Simulation summary

Task: estimate the DFT-HSE06 result for SrNiF5 [C2/c].
Answer: calculated least direct gap 3.72 eV

Q: What does DFT-r2SCAN give for Zr3Mn6P5 [Pmmn]?
A: The states at the Fermi level is 0.50 per eV per atom.